Simulation summary

ωB97M-V//ωB97X-D3(BJ) run on gas-phase ion-pair formation e⁻ + HfCp2Me2 → HfCp2Me⁺ + CH3⁻ + e⁻ (remark: not checked against measurements) finished: 0 K thermochemical limit for the reaction = 8.45 eV
r²SCAN-D4//ωB97X-D3(BJ) run on gas-phase ion-pair dissociation e⁻ + SnFBr₂ → SnFBr⁺ + Br⁻ + e⁻ (remark: not checked against measurements) finished: 0 K thermochemical limit for the reaction = 8.16 eV
B2GP-PLYP-D3(BJ)//ωB97X-D3(BJ) run on gas-phase DI process e⁻ + Ge(NCO)₄ → 2e⁻ + Ge(NCO)₃⁺ + NCO (remark: not checked against measurements) finished: 0 K thermochemical limit for the reaction = 12.32 eV
CCSD(T)//ωB97X-D3(BJ) run on gas-phase dissociative ionization e⁻ + C6H6 → Ph + H⁺ + 2 e⁻, parent molecule: benzene finished: 0 K thermochemical limit for the reaction = 18.40 eV
ωB97M-V//ωB97X-D3(BJ) run on gas-phase ion-pair dissociation e⁻ + SnCl₂(OH₂) → SnCl(OH₂)⁺ + Cl⁻ + e⁻ (remark: not checked against measurements) finished: 0 K thermochemical limit for the reaction = 6.87 eV
r²SCAN-D4//ωB97X-D3(BJ) run on the gas-phase ion-pair formation e⁻ + PtO(OH) → Pt(OH)⁺ + O⁻ + e⁻ (remark: not checked against measurements) finished: 0 K thermochemical limit for the reaction = 12.66 eV
r²SCAN-D4//ωB97X-D3(BJ) run on the gas-phase dissociative ionization e⁻ + HfCp(NH2) → Hf(NH2) + Cp⁺ + 2 e⁻ (remark: not checked against measurements) finished: 0 K thermochemical limit for the reaction = 12.52 eV
CCSD(T)//ωB97X-D3(BJ) run on the gas-phase ion-pair formation e⁻ + SeMe(SH) → Se(SH)⁻ + CH3⁺ + e⁻ (remark: not checked against measurements) finished: 0 K thermochemical limit for the reaction = 10.21 eV
r²SCAN-D4//ωB97X-D3(BJ) run on gas-phase dissociative ionization e⁻ + Hf(MeCp)(NMe2) → Hf(NMe2)⁺ + MeCp + 2 e⁻ (remark: not checked against measurements; a ground state's spin is unsure) finished: 0 K thermochemical limit for the reaction = 9.97 eV
CCSD(T)//ωB97X-D3(BJ) run on dissociative electron attachment to gas-phase POCl₂ yielding O⁻ and PCl₂ (remark: not checked against measurements) finished: 0 K thermochemical limit for the reaction = 3.41 eV
CCSD(T)//ωB97X-D3(BJ) run on gas-phase dissociative electron attachment e⁻ + OiPr → MeCHO + CH3⁻, parent molecule: isopropoxyl radical (remark: not checked against measurements) finished: 0 K thermochemical limit for the reaction = 0.16 eV
r²SCAN-D4//ωB97X-D3(BJ) run on the gas-phase ion-pair formation e⁻ + Co(CO)2(NO)(NCMe) → Co(CO)2(NO)⁻ + MeCN⁺ + e⁻, NCMe: acetonitrile (remark: not checked against measurements) finished: 0 K thermochemical limit for the reaction = 10.80 eV
CCSD(T)//ωB97X-D3(BJ) run on the gas-phase dissociative electron attachment e⁻ + IrOBr2 → IrOBr⁻ + Br (remark: not checked against measurements; some of this molecule's thresholds have a large triples correction; includes a large, rough spin-orbit shift; a ground state's spin is unsure; spin-contaminated) finished: 0 K thermochemical limit for the reaction = -0.21 eV
r²SCAN-D4//ωB97X-D3(BJ) run on gas-phase dissociative electron attachment e⁻ + SbCl2(NHMe) → SbCl(NHMe)⁻ + Cl (remark: not checked against measurements) finished: 0 K thermochemical limit for the reaction = 2.11 eV
B2GP-PLYP-D3(BJ)//ωB97X-D3(BJ) run on gas-phase dissociative ionization e⁻ + WO(NMe2) → W(NMe2) + O⁺ + 2 e⁻ (remark: not checked against measurements) finished: 0 K thermochemical limit for the reaction = 21.11 eV
ωB97M-V//ωB97X-D3(BJ) run on gas-phase dissociative ionization e⁻ + Mo(iPr)F5 → MoF5⁺ + iPr + 2 e⁻ (remark: not checked against measurements) finished: 0 K thermochemical limit for the reaction = 11.21 eV
ωB97M-V//ωB97X-D3(BJ) run on gas-phase dissociative electron attachment e⁻ + TaMeCl4 → TaMeCl3 + Cl⁻ (remark: not checked against measurements) finished: 0 K thermochemical limit for the reaction = 0.18 eV
ωB97M-V//ωB97X-D3(BJ) run on gas-phase dissociative electron attachment e⁻ + SnMe3(dmae) → SnMe3⁻ + dmae, dmae: 2-dimethylaminoethoxo (remark: not checked against measurements) finished: 0 K thermochemical limit for the reaction = 2.06 eV
r²SCAN-D4//ωB97X-D3(BJ) run on gas-phase dissociative electron attachment e⁻ + Hmmp → (CH3)2COH + CH2OMe⁻ (rearranged), parent molecule: 1-methoxy-2-methyl-2-propanol (remark: not checked against measurements) finished: 0 K thermochemical limit for the reaction = 1.42 eV
ωB97M-V//ωB97X-D3(BJ) run on gas-phase ion-pair formation e⁻ + Ru(PhEt)(chd) → Ru(chd)⁻ + PhEt⁺ + e⁻, PhEt: ethylbenzene, chd: 1,3-cyclohexadiene (remark: not checked against measurements) finished: 0 K thermochemical limit for the reaction = 11.45 eV
B2GP-PLYP-D3(BJ)//ωB97X-D3(BJ) run on gas-phase DEA channel AlCl(NH₃) + e⁻ → AlCl⁻ + NH₃ (remark: not checked against measurements) finished: 0 K thermochemical limit for the reaction = 0.34 eV
CCSD(T)//ωB97X-D3(BJ) run on gas-phase DI process e⁻ + LaCl₃(OH₂) → 2e⁻ + LaCl₃⁺ + H₂O (remark: not checked against measurements) finished: 0 K thermochemical limit for the reaction = 11.20 eV
B2GP-PLYP-D3(BJ)//ωB97X-D3(BJ) run on the gas-phase dissociative electron attachment e⁻ + YCl3(SMe2) → YCl3⁻ + Me2S (remark: not checked against measurements) finished: 0 K thermochemical limit for the reaction = -0.13 eV
PBE0-D3(BJ)//ωB97X-D3(BJ) run on gas-phase dissociative ionization e⁻ + SiMe2(nPr) → SiMe(nPr)⁺ + CH3 + 2 e⁻ (remark: not checked against measurements) finished: 0 K thermochemical limit for the reaction = 10.04 eV
r²SCAN-D4//ωB97X-D3(BJ) run on gas-phase dissociative ionization e⁻ + Ge(vinyl)4 → Ge(vinyl)3 + C2H3⁺ + 2 e⁻ (remark: not checked against measurements) finished: 0 K thermochemical limit for the reaction = 12.02 eV
r²SCAN-D4//ωB97X-D3(BJ) run on dissociative electron attachment to gas-phase GeF₃Br yielding GeF₃⁻ + Br (remark: not checked against measurements) finished: 0 K thermochemical limit for the reaction = -0.24 eV
B2GP-PLYP-D3(BJ)//ωB97X-D3(BJ) run on the gas-phase dissociative electron attachment e⁻ + CuH(acac) → Cu(acac) + H⁻, acac: acetylacetonato (remark: not checked against measurements) finished: 0 K thermochemical limit for the reaction = 0.68 eV
CCSD(T)//ωB97X-D3(BJ) run on gas-phase dissociative ionization e⁻ + IMe → C5H7N2⁺ (SMILES [CH2]n1[c-][n+](C)cc1) + H + 2 e⁻, parent molecule: 1,3-dimethylimidazol-2-ylidene finished: 0 K thermochemical limit for the reaction = 10.74 eV
PBE0-D3(BJ)//ωB97X-D3(BJ) run on gas-phase ion-pair dissociation e⁻ + NbOBr₃ → NbBr₃⁺ + O⁻ + e⁻ (remark: not checked against measurements) finished: 0 K thermochemical limit for the reaction = 13.66 eV
PBE0-D3(BJ)//ωB97X-D3(BJ) run on gas-phase ion-pair formation e⁻ + n-C5H12 → CH3CH2CHCH2CH3⁺ + H⁻ + e⁻, parent molecule: pentane (remark: not checked against measurements) finished: 0 K thermochemical limit for the reaction = 10.51 eV
B2GP-PLYP-D3(BJ)//ωB97X-D3(BJ) run on electron-induced heterolytic dissociation Co(CO)(NO)(PH₃) → Co(CO)(NO)⁻ + PH₃⁺ in the gas phase (remark: not checked against measurements) finished: 0 K thermochemical limit for the reaction = 9.62 eV
ωB97M-V//ωB97X-D3(BJ) run on gas-phase dissociative electron attachment e⁻ + GaMe(OiPr) → Ga(OiPr) + CH3⁻ (remark: not checked against measurements) finished: 0 K thermochemical limit for the reaction = 0.79 eV